* GaN(10-10), with one OH on each top Ga and one H on each top N, after replacing 6.1 OH per nm² by Cl, 0.99 nm² cell: RPBE//r2SCAN+rVV10 shift of the vacuum level from the unmodified surface (against the potential deep in the slab) 1.22 eV